{"compound": "3C-silicon carbide", "method": "r²SCAN", "relative energy E_rel (reference: R3m structure) [meV per atom]": -0.11}